First-principles data

| crystal | system | method | remark | equilibrium charge state for any Fermi level position in the Si gap [e] |
|---|---|---|---|---|
| interstitial H defect in the near-interface region of model 3 of the SiO2/Si(001) stack | 0.5 Å from interface 1 in a-SiO2, bonded to 1 Si for q = +1 and to 1 Si for q = -1 | TASK | one site in one model; shallow levels aren't counted | 1 |